DFT results

- pristine ruthenium (0001) substrate, surface Ru atom (bonded to H and 9 Ru, and to As of the adsorbate; 0.1 Å above the adsorbate-free surface's top heavy atom; one of 3 alike) beside reacted AsH3 (split into As (on Ru) and 3 × H (on Ru)), coverage = 0.99/nm2: RPBE ΔSCF on r2SCAN+rVV10 geometries (remark: its lab check passed, but had no case like this; other products may be lower) binding energy of the Ru 3d5/2 photoemission line (zero at the Fermi level, calibrated using one measured line) 279.72 eV, Ru 3d5/2 core-level shift with respect to the substrate line -0.28 eV